Computed values

Pt10SnTiP2 [I4/mmm]
functional: N12-SX
computed electronic band gap: 0.00 eV

Sn3S3Se2Te [P3m1], (0001) in-plane biaxial strain of +0.8%
functional: LDA
computed electronic band gap: 0.00 eV

InLa2O2 [I4/mmm], (001) in-plane biaxial strain of -1.6%
functional: HSEsol
computed electronic band gap: 0.00 eV

Cd4SSeTe2 [I-42m]
functional: vdW-DF-C09
computed electronic band gap: 0.51 eV